HSEsol predicts that TlMg3Zn8Te12 (P1) has a calculated bandgap of 0.83 eV.